With r2SCAN meta-GGA, we obtain for HfVW in P4/nmm a volume per atom of 16.9 Å3/atom.

With MACE-MPA-0 (machine-learned potential), we obtain for Ag2TiCrS4 in P2/m a volume per atom of 19.7 Å3/atom.